Calculated properties

trigonal PtNiS2Br2 (space group P-3m1), temperature: 300 by Boltzmann equation in the hybrid HSE06+D3 (remark: without scattering by spins) -> HSE06-BTE ⟨κl⟩ at room temperature 28.08 W m⁻¹ K⁻¹, lattice thermal conductivity along the least conductive direction at room temperature (BTE, HSE06) 1.25 W m⁻¹ K⁻¹, lattice thermal conductivity anisotropy ratio κ_max/κ_min at room temperature (BTE, HSE06) 33.26